Computed values

According to r²SCAN+rVV10, CoAu2Mo2Te5 [P21/m] has a N(EF) of 0.15 per eV per atom. According to r²SCAN, RuIn2O5 [P-3c1] has a N(EF) of 0.079 per eV per atom. At the r²SCAN level, Cu8Bi [P-3] shows a N(EF) of 0.29 per eV per atom. According to r²SCAN, FeMn3B16 [P2/m] has a N(EF) of 0.11 per eV per atom. According to r²SCAN+rVV10, GaRuYSb3 [I4/mmm] has a N(EF) of 0.27 per eV per atom. According to r²SCAN, RuCu3O5 [P2/m] has a N(EF) of 0.15 per eV per atom. According to r²SCAN, VSc2CoN4 [P2_1/c] has a N(EF) of 0.02 per eV per atom. At the r²SCAN+rVV10 level, NbTaGe2As6 [C2/m] shows a N(EF) of 0.04 per eV per atom. At the r²SCAN level, In3C2 [P-1] shows a N(EF) of 0.267 per eV per atom.